Calculated properties

## c-BN, Cr_B center, lowest-energy structure taken separately for each charge
r²SCAN results
remark: not checked against measurements
transition level above valence band (0/-1): 3.92 eV
pressure coefficient of the transition level's height above the valence band (0/-1): 8 meV/GPa
pressure coefficient of the transition level's depth below the conduction band (0/-1): -5 meV/GPa